Crystal, Symmetry, Theory, Energy of mixing from Ag and Pd in the Fm-3m structure [meV/atom]
AgPd3, Pm-3m, MACE-MPA-0 (machine-learned potential), -25.06